Calculated properties

β-Si₃N₄(0001) terminated with 6.0 NH₂ and 6.0 NH groups per nm², reaction N-Al(NH2)(OiPr)* + NH3 → N-Al(NH2)2* + iPrOH (co-reactant's ligand exchange; following N-H* + AlMe2(OiPr) → N-AlMe(OiPr)* + CH4 and then N-AlMe(OiPr)* + NH3 → N-Al(NH2)(OiPr)* + CH4; the grafted Al is bonded to one N and two NH2 of the surface), cell area 1.50 nm²; r2SCAN+rVV10; new Al-N bond length in the product: 1.87 Å
TiN(111), with a full layer of NH in the places of the next N, reaction N-H* + AlMe2(OiPr) → N-AlMe(OiPr)* + CH4 (first ligand exchange), 0.93 nm² cell; r2SCAN+rVV10; length of the newly formed Al-N bond in the product: 1.88 Å